Simulation summary

Q: What does r2SCAN+rVV10 give for the reaction O-Ni(iPr-amd)* + H2S → O-Ni(SH)* + HiPr-amd (co-reactant's ligand exchange; following O-H* + Ni(iPr-amd)2 → O-Ni(iPr-amd)* + HiPr-amd; the grafted Ni is bonded to one O and one OH of the surface; iPr-amd = N,N'-diisopropylacetamidinato) on α-cristobalite SiO2(101) with 4.9 single silanols per nm² (1.63 nm² cell) (remark: not checked against measurements; the reference surface isn't in its lowest form; the reference surface relaxed to a lower form)?
A: The energy of adsorption before reaction, with negative values for bound states is -0.66 eV, the overall reaction energy, from separated reactants to separated products is 0.38 eV, the energy of the adsorbed products relative to the separated reactants, before desorption is -0.77 eV and the E_des (product) is 1.15 eV.